Computed values

compound & space group & case & method & remark & result \\
\hline
RhCl(CO)* → RhCl* + CO* reaction on Si-precovered (15.2 Si/nm²), Si-terminated RhSi(011) of MnP type with axes b < a < c & - & simulation cell of 1.58 nm² in the surface plane & optB88-vdW//rev-vdW-DF2 & the same calculation in rev-vdW-DF2 missed its lab check on clean surfaces' barriers; an adsorbed state may be short-lived; the barrier may be too high, as the path starts above the reactants' lowest state & Ea from the adsorbed reactant 1.13 eV \\
vacancy-compensated Na-doped Pca2₁ Hf₀.₅Zr₀.₅O₂, Na on 6.25% of cation sites and vacancies on 4.69% of O sites & - & zero external stress, random alloy modelled by one Hf₁₅Zr₁₅Na₂O₆₁ SQS & r²SCAN+rVV10 & not checked against measurements & mean optical dielectric constant 4.70 \\
wurtzite AlN & P63mc & P on N's site, net spin 1 μB at charge +1 and 0 μB at charge 0 & HSE06 hybrid DFT & - & (1+/0) CTL above the VBM 0.93 eV; (1+/0) CTL below the CBM 4.66 eV \\
elementary step SiBr₃N(CH₃)₂(ad) → N(CH₃)₂(ad) + SiBr₃(ad) on HfSi(210) terminated by Si atoms (axis order b < c < a) & - & - & optB88-vdW//rev-vdW-DF2 & not checked against measurements & reaction energy at infinite separation of the adsorbed species -1.46 eV \\
Cu₂O(111) (initially clean) + 9.7 HBr(ads) per nm² & - & reaction HBr(g) → HBr(surface, split or whole), lateral cell area of 1.24 nm² & rev-vdW-DF2//r²SCAN+rVV10 & not checked against measurements; a rebuilt layer, which a real surface needn't reach & average reaction energy from zero to this coverage -1.38 eV; mean energy of reaction for raising the coverage from 7.3 per nm² to this value -0.89 eV \\
initially bare rutile GeO₂(110) surface at HF coverage of 5.6 nm⁻² & - & reaction HF(g) → HF(surface, split or whole), lateral cell area of 1.07 nm² & RPBE//r²SCAN+rVV10 & not checked against measurements; sensitive to the slab's thickness & average reaction energy from zero to this coverage -0.82 eV; mean energy of reaction for raising the coverage from 3.7 per nm² to this value -0.59 eV \\
a-InGaO (In:Ga = 2:1) & - & In atom (bonded to 6 O; 3.77 Å from the defect) at an O vacancy holding two H (charge +2; as one H on metal and a hydroxyl; the missing O was bonded to 1 In and 2 Ga; nearest metals Ga at 2.0 Å, Ga at 2.1 Å, In at 2.4 Å, In at 3.0 Å and Ga at 3.7 Å) & r2SCAN meta-GGA & such values missed their lab check, which had only other elements; a learned potential made the glass & ¹¹⁵In NQCC (C_Q) 191 MHz; EFG tensor asymmetry 0.88 \\
h-BN & P63/mmc & Be on B's site next to C on B's site, at the measured lattice, charge -1, spin 1/2, about Cs symmetry, nucleus: B with 3 N at 1.44 to 1.45 Å, 2.47 Å from the atom with the most spin & r²SCAN on HSE06 geometries & - & ¹¹B quadrupolar coupling constant CQ 3.45 MHz; net spin within the atom's Voronoi cell 0.041 electrons \\
the reaction Ir(acac)(CO)2* → Ir(CH3C(O)CC(CH3)O)(CO)2* + H* on Ir(111) precovered with 5.6 NH per nm² & - & 1.61 nm² cell, acac: acetylacetonate & rev-vdW-DF2 & this method missed its lab check on clean surfaces' barriers; the layer has a lower arrangement that the search missed; the barrier may be far too high, as the path may not begin at the reactant's lowest pose; the layer rearranges into a higher form than its reference, and a lower one may exist; the search may have missed a lower arrangement of the layer & Ea from the adsorbed reactant 1.28 eV; energy of the activated complex relative to the reactant in the gas phase -1.12 eV \\
molybdenum (Mo) & Im3̄m & W on one Mo site paired with F displaced from the center of a second, vacant Mo site, 4.17 Å pair in a 108-site cell, parent sites 3.15 Å apart, no host atom common to both first shells, F–Mo coordination number 5 & PBEsol on rescaled r²SCAN geometries & the same calculation in r2SCAN missed its lab check on indium's pairs in Cu and Ag; may include binding to the vacancy beside F & Eb (positive if bound) 0.008 eV \\
hydroxylated β-Ga₂O₃(010) surface with 5.8 terminal and 5.8 bridging OH groups per nm² & - & C atom (in C4H10GaO; bonded to 2 H, O and C) of the adsorbed product of the step O-GaEt2* + N2O → O-GaEt(OEt)* + N2 (earlier: GaEt3 binds at O-H and loses Et as C2H6), adsorbed at a surface density of 0.73 × 10¹⁴ per cm² & PBEsol ΔSCF on r²SCAN+rVV10 geometries & its lab check passed, but had no case like this; the product may have lower forms & C 1s binding energy (referenced to the vacuum level of the adsorbate-free surface, calibrated to one measured line) 291.24 eV \\
amorphous mixed oxide of indium, gallium and zinc in the atomic proportions 1:2:1 & - & In atom (bonded to 5 O and 1 H; to 6 O without the defect; 1.97 Å from the defect) at an O vacancy holding one H (charge +1; as H on metal; the missing O was bonded to 2 In, 1 Ga and 1 Zn; nearest metals Zn at 2.0 Å, In at 2.2 Å, In at 2.3 Å, Ga at 2.5 Å and In at 3.3 Å) & r2SCAN meta-GGA & not checked against measurements; a learned potential made the glass; without the cell's charged background, about 0.2 eV higher per unit of positive charge; with the core hole its sign may differ & initial-state In 1s core-level shift (CLS) from the mean In binding energy in the defect-free film -0.03 eV; initial-state chemical shift of the In 1s XPS binding energy from the same atom's defect-free value 0.26 eV \\